First-principles data

We ran optB88-vdW//rev-vdW-DF2 on c-CH2CH2CH2CH2CH2CH2CH2CH2/Cu(111) (remark: the same calculation in rev-vdW-DF2 missed its lab check on binding energies) and found that its ΔG_ads (harmonic approximation, 200 °C, 10 Pa) is 0.41 eV, its ΔG_ads (harmonic approximation, 300 °C, 10 Pa) is 0.66 eV and its ΔG_ads (harmonic approximation, 400 °C, 10 Pa) is 0.90 eV.
We ran rev-vdW-DF2 on AlCl3 adsorbed on the Ru(0001) surface (remark: this method missed its lab check on binding energies; some starts fell apart, so it may be short-lived) and found that its ΔG_ads (harmonic approximation, 200 °C, 10 Pa) is -1.09 eV, its ΔG_ads (harmonic approximation, 300 °C, 10 Pa) is -0.84 eV and its ΔG_ads (harmonic approximation, 400 °C, 10 Pa) is -0.60 eV.
When SiCl3N(CH3)2 adsorbed on Si-terminated TaSi2(10-12) is calculated with rev-vdW-DF2 (remark: this method missed its lab check on binding energies), the ΔG_ads (harmonic approximation, 200 °C, 10 Pa) is 0.65 eV, the ΔG_ads (harmonic approximation, 300 °C, 10 Pa) is 0.92 eV and the ΔG_ads (harmonic approximation, 400 °C, 10 Pa) is 1.19 eV.
We ran optB88-vdW//rev-vdW-DF2 on SiBr3CH3 surface species on a NbSi2(10-12) slab with silicon termination (remark: the same calculation in rev-vdW-DF2 missed its lab check on binding energies) and found that its ΔG_ads (harmonic approximation, 200 °C, 10 Pa) is 0.74 eV, its ΔG_ads (harmonic approximation, 300 °C, 10 Pa) is 0.99 eV and its ΔG_ads (harmonic approximation, 400 °C, 10 Pa) is 1.25 eV.